## triclinic Pd13Sn2 in P-1, (2-10) surface plane
RPBE results
E_surf: 1.02 J/m2

## tetragonal Zr3As in P42/n, (231) surface plane
r²SCAN results
E_surf: 1.78 J/m2

## tetragonal Li2Ag6Al in P42/mnm, (210) surface plane
r²SCAN results
E_surf: 1.02 J/m2

## A15 V3Co, (321) surface plane, no spin
r²SCAN results
E_surf: 3.28 J/m2

## orthorhombic TiTa2C in Cmmm, (100) surface plane
r²SCAN+rVV10 results
E_surf: 2.65 J/m2

## monoclinic Cu2CdGeSe3S in Cm, (010) surface plane
r²SCAN+rVV10 results
E_surf: 0.64 J/m2

## trigonal K2BaMg(PO4)2 in P-3m1, (0001) surface plane
r²SCAN results
E_surf: 0.75 J/m2

## monoclinic Ga2Te3 in Cc, (010) surface plane
r²SCAN+rVV10 results
E_surf: 0.43 J/m2